Calculated properties

1. Sm2SiO4Te (Pbcm), temperature: 300: Boltzmann equation in r2SCAN BTE-calculated mean phonon thermal conductivity κph at 300 K using the r²SCAN functional 2.66 W m⁻¹ K⁻¹, lowest directional κL at 300 K (r2SCAN) 1.99 W m⁻¹ K⁻¹, lattice thermal conductivity anisotropy κ_max/κ_min at 300 K (r2SCAN) 1.7, mode-averaged phonon linewidth normalized by frequency at 300 K with the r2SCAN meta-GGA 1.7 %, coherence fraction κC/(κP + κC) at 300 K from r2SCAN BTE calculations 9 %
2. KIr2As2 (I4/mmm): isotropic Eliashberg theory in PBEsol Tc (isotropic Migdal–Eliashberg) 0.0 K
3. Mo4O11Br2 (C2): derived from perturbation theory for the dielectric response (r2SCAN) largest principal refractive index 2.57, max. principal BEC of Mo 9.95 e
4. YPt2 (Fd-3m): r2SCAN, for the best-conducting or the mean polarisation lowest plasmon energy (best-conducting or mean polarization) 12.03 eV
5. CsHfF5 (Amm2): r2SCAN meta-GGA cell volume per atom 18.1 Å^3/atom
6. SrSn2GeSe4 (Pm): r2SCAN+rVV10 density 5.65 g/cm³, atomisation energy per atom 3.80 eV atom⁻¹
7. PbMg(CO3)2 (R-3): rev-vdW-DF2 net magnetic moment μ 0.00 μ_B/atom
8. thorium hexaboride (Pm-3m): r2SCAN, for the best-conducting or the mean polarisation (remark: above a zero of ε1 at 2.08 eV that is too damped to count) lowest plasmon energy (best-conducting or mean polarization) 10.83 eV